Formula & Symmetry & System & Theory & Remark & Result & experimental value \\
\hline
MnInO(AsO4) & P-1 & - & r2SCAN+U+rVV10 & - & D$_{calc}$ 5.32 g/cm3; energy relative to the most stable decomposition products 21 meV per atom & - \\
ZrMoO4 & P21/c & - & DFT-r2SCAN & - & ΔH$_f$ -2.88 eV per atom & - \\
Sr$_2$Y$_2$CP$_2$ & No. 8 & - & DFT-r2SCAN & the magnetic order is undecided & site magnetic moment (max.) 0.03 Bohr magnetons; volume magnetization μ$_{0M}$ 0.02 T; magnitude of the spin polarization at the Fermi level 1 % & - \\
YbVO$_2$ & No. 227 & - & DFT-r2SCAN & - & D$_{calc}$ 9.19 g/cm3; cohesive energy per atom 5.76 eV per atom & - \\
EuTiCr$_3$As$_5$ & No. 166 & - & DFT-r2SCAN & the magnetic order is undecided & site magnetic moment (max.) 6.69 Bohr magnetons; volume magnetization μ$_{0M}$ 0.43 T; magnitude of the spin polarization at the Fermi level 41 %; energy change from FM to the most stable non-FM ordering -58 meV per magnetic atom & - \\
Cu$_4$TaO$_4$ & No. 14 & - & DFT-r2SCAN & - & ΔH$_f$ -1.31 eV per atom & - \\
monoclinic MoO2 & P21/c & (11-1) surface & DFT-r2SCAN & - & workfunction 4.22 eV & MoO2 (P21/c): work function 5.9 eV (photoemission spectroscopy) \\
Ta4Co8CuAl3 & Pm-3m & - & PBEsol+DMFT at 600 K with a fixed double counting, paramagnetic & - & DMFT gap in the paramagnetic phase 0.0 eV; DMFT mass enhancement 1/Z 1.80; γ per formula unit (DMFT) 93.0 mJ/(mol K²); largest equal-time local moment ⟨m_z²⟩^(1/2) from dynamical mean-field theory (DMFT) 1.46 Bohr magnetons; largest long-lived local moment along one axis in paramagnetic DMFT 0.46 Bohr magnetons & - \\
Ta$_2$MoN$_5$ & No. 14 & no spin & DFT-r2SCAN & - & ΔH$_f$ -0.93 eV per atom & - \\
Fe$_3$Co$_2$Si$_2$ & No. 115 & - & DFT-r2SCAN & - & site magnetic moment (max.) 2.78 Bohr magnetons; volume magnetization μ$_{0M}$ 1.15 T; magnitude of the spin polarization at the Fermi level 41 %; energy change from FM to the most stable non-FM ordering 23 meV per magnetic atom & - \\
Rh$_2$ZrS$_5$ & No. 12 & - & r2SCAN+rVV10 & - & D$_{calc}$ 5.08 g/cm3; energy relative to the most stable decomposition products 54 meV per atom; cohesive energy per atom 5.15 eV per atom & - \\
Y$_3$FeC & No. 63 & - & DFT-PBEsol & - & ΔH$_f$ 0.00 eV per atom & - \\
W2Mo2Mn & C2/m & - & DFT-r2SCAN & - & volume 15.4 Å³ per atom & - \\
CdInSnMoO$_6$ & No. 146 & - & r2SCAN+U & - & net spin moment 0.00 Bohr magnetons per atom & - \\
YCu3O6 & C2/m & - & the RPA on formation and cohesion (on r2SCAN's orbitals) & - & energy of formation from the elements within the RPA -1.30 eV per atom; RPA cohesive energy 4.18 eV per atom & - \\
LaMoGa & No. 74 & - & DFT-r2SCAN & - & net spin moment 0.00 Bohr magnetons per atom & - \\